tetragonal ZrPtAg (I4mm)
functional: r2SCAN
mean atomic volume: 18.1 Å³ per atom

rhombohedral Ga<sub>5</sub>As<sub>4</sub>Sb (R3m)
functional: r2SCAN
mean atomic volume: 23.9 Å³ per atom

orthorhombic TiAu<sub>4</sub>Al (Cmmm)
functional: HSE06
mean atomic volume: 16.5 Å³ per atom

cubic perovskite BaMoO<sub>3</sub>, -1% uniaxial strain along [001]
functional: HSE12s
mean atomic volume: 12.8 Å³ per atom